Calculations on a neutral missing Ti atom in PbTi2O5 (space group Pmmn, No. 59) (periodic cell with 32 atoms) with DFT-LDA yield a theoretical gap between filled and empty levels of 0.576 eV.
Calculations on In-site Zn (site 2 of 2) in In2Ga2AsSb3 (space group Pm, No. 6) (1 in every 8 substituted) with HSE yield a theoretical gap between filled and empty levels of 0.000 eV.
With r²SCAN, we obtain for a neutral missing In atom (next to 4 P) in In2NP (space group Pmm2, No. 25) (periodic cell with 24 atoms) a theoretical gap between filled and empty levels of 0.000 eV.
With HISS, we obtain for Cl substituting for Br in a sheet of Cu2MoBr6 (1 in 24) a theoretical gap between filled and empty levels of 1.273 eV, a net spin moment of the cell of 8 μB and a largest spin moment on one atom of 1.685 μB.
Calculations on Pd substituting for Zr in reidite (ZrSiO4) (space group I41/a) (1 in 4) with DD-RSH-CAM yield a theoretical gap between filled and empty levels of 4.009 eV.
With r²SCAN, we obtain for Hg-site Ag (site 2 of 4) in Hg8STe7 (space group Fmm2, No. 42) (1 in every 16 substituted) a theoretical gap between filled and empty levels of 0.000 eV.
Calculations on Cs3FeBr5 (space group I4/mcm) with B1WC yield a theoretical gap between filled and empty levels of 2.655 eV and a largest spin moment on one atom of 3.524 μB.
Calculations on Cs-site Ba in Cs2NiP2S6 (space group P21/c, No. 14) (1 in every 8 substituted) with HSE yield a theoretical gap between filled and empty levels of 1.729 eV, a net spin moment of the cell of 7 μB and a largest spin moment on one atom of 1.596 μB.
Calculations on Ge-site Fe in chalcopyrite zinc germanium arsenide (1 in every 8 substituted) with GGA-PBEsol (remark: doubtful: the moment doesn't fit the electron count, so bands are partly filled on this k-mesh) yield a theoretical gap between filled and empty levels of 0.000 eV.
With PBEsol+D3(BJ), we obtain for Se-site As (site 5 of 6) in Sn2SSe3 (space group P1, No. 1) (1 in every 12 substituted) a theoretical gap between filled and empty levels of 0.000 eV.
Calculations on Ag-site Cd (9-fold site) in magnesium silver antimonide (space group I-4c2, No. 120) (1 in every 8 substituted) with r²SCAN yield a theoretical gap between filled and empty levels of 0.000 eV.
Calculations on Y4Sb3Bi (space group Pm-3m, No. 221) with HSEsol yield a theoretical gap between filled and empty levels of 0.000 eV.
With vdW-DF-cx, we obtain for Zr substituting for Nb (site 1 of 2) in NbS3-I (space group P-1) (1 in 8) a theoretical gap between filled and empty levels of 0.000 eV.
Calculations on Ag-site Mn in K2AgAs (space group Cmcm, No. 63) (12.5% Mn substitution) with HSE yield a theoretical gap between filled and empty levels of 0.706 eV, a net spin moment of the cell of 4 μB and a largest spin moment on one atom of 4.019 μB.
Calculations on Sc6AlN7 (space group R-3m, No. 166) with vdW-DF-cx yield a theoretical gap between filled and empty levels of 0.039 eV.
With CAM-B3LYP, we obtain for Si-site Fe in Mg2GeSiN4 (space group Pmn21, No. 31) (1 in every 4 substituted) a theoretical gap between filled and empty levels of 4.294 eV, a net spin moment of the cell of 4 μB and a largest spin moment on one atom of 3.248 μB.